{"formula": "Gd1 H6 Na1 Rb2", "sg": "Fm-3m, #225", "xc": "r2SCAN", "formation energy from the elements [eV per atom]": -0.33}
{"formula": "Cu1 F6 Sb1", "sg": "R-3, #148", "xc": "r2SCAN", "formation energy from the elements [eV per atom]": -2.18}